First-principles data

Compound; Space group; Functional; Bulk modulus [GPa]
tetragonal CoZr₂As₄; P4̄m2, No. 115; DFT (PBEsol); 131